Calculated properties

Calculations on GaN (space group P63mc) doped with 2.7×10²¹ cm⁻³ Hg (6.25% of the Ga sublattice) (periodic array of neutral dopants, at the undoped r2SCAN lattice, no spin-orbit coupling) with r²SCAN (remark: not checked against measurements; one dopant per cell can't show mixed charge states) yield a number of free carriers per dopant in the host's bands of 0.00.